First-principles data

[r²SCAN+rVV10] hydroxylated α-cristobalite SiO2(101) (single silanols, 4.9 OH/nm²), reaction O-AlMeCl* + NH2 → O-AlCl(CH2)* + NH3 (hydrogen abstraction by a radical; following O-H* + AlMe2Cl → O-AlMeCl* + CH4; the grafted Al is bonded to one O and one OH of the surface), cell area 1.63 nm² (remark: no other adsorption site was searched): zero-point correction to the adsorption energy before reaction = 0.01 eV
[r²SCAN ΔSCF on r²SCAN+rVV10 geometries] fluorinated (-111) face of monoclinic-phase HfO2 carrying 18.3 fluorine atoms per square nanometer, surface Hf atom (bonded to 7 O and F; 5.5 Å below the adsorbate-free surface's top heavy atom) beside intact adsorbed AlMe3, adsorbed at a surface density of 0.76 × 10¹⁴ per cm² (remark: its lab check passed, but had no case like this; the surface is metastable, as it has a lower form; partly dissociated, with a bond stretched by over 18%; at best metastable, as a reacted form is lower; a bond of the surface opens; less sure for a transition metal in a compound): core-level Hf 4f7/2 binding-energy shift (relative to the substrate's own line) = 0.04 eV, initial-state part of the Hf 4f7/2 shift (relative to the substrate's own line) = 0.07 eV, final-state (screening) part of the Hf 4f7/2 shift (relative to the substrate's own line) = -0.03 eV